Computed values

PET-OMat-S (machine-learned potential) run on RhRu9 in P-6m2 finished: bulk modulus = 289 GPa
DFT-PBEsol run on Ta2O5 (tantala) in Pmm2, +1% biaxial strain in the (001) plane finished: calculated band gap = 1.92 eV [expt.: unstrained Ta2O5 (phase not stated): band gap 3.9 eV]